[HSE06] Mg4TeO7 [F-43m]: enthalpy of formation = -2.1 eV atom⁻¹
[r²SCAN] LuTa44B90 [C2/m], NSP calculation: enthalpy of formation = -0.7 eV atom⁻¹
[r²SCAN+rVV10] CdAsS3 [C2/m]: enthalpy of formation = -0.3 eV atom⁻¹
[r²SCAN+rVV10] (H3O)4RhHfF12 [P-1]: enthalpy of formation = -1.9 eV atom⁻¹
[r²SCAN] Pt2Cu5Ge [Pbam]: enthalpy of formation = -0.2 eV atom⁻¹
[HSE06] gadolinium indate [P63cm]: enthalpy of formation = -2.6 eV atom⁻¹
[r²SCAN0] Y8RuSi7O28 [Cm]: enthalpy of formation = -3.4 eV atom⁻¹
[r²SCAN+rVV10] Ag2HgSnTeSe3 [Cm]: enthalpy of formation = -0.2 eV atom⁻¹